First-principles data

Bi2O2BrI (P4mm, tetragonal)
functional: r2SCAN+D3(BJ)
mean electron mass: 0.36 electron masses

CdCuSi (F-43m, cubic)
functional: HISS+SOC
calculated band gap: 0.00 eV

TlHSiF6 (P1)
functional: DFT-PBEsol
static permittivity: 6.9

Ir5Pt3 (P4/mmm, tetragonal), pressure: 7.5 GPa
functional: r2SCAN+SOC
density of states within about 0.2 eV of the Fermi level: 1.198 states/eV per atom

NaAlH4 (sodium aluminum hydride) (Cmcm, orthorhombic)
functional: DFT-r2SCAN
calculated band gap: 5.45 eV

MgCd2Hg2Se5 (I-4m2), -2.4% uniaxial strain along [110]
functional: DFT-HSE06
mean transverse strain: 1.000 %

CaPtGe (Imm2, orthorhombic)
functional: DFT-PBEsol
remark: without LO-TO splitting
top optical phonon: 234 cm⁻¹

Cd4HgZnTe6 (P3m1, trigonal)
functional: TASK
hole mass (harmonic mean over directions): 0.257 m_e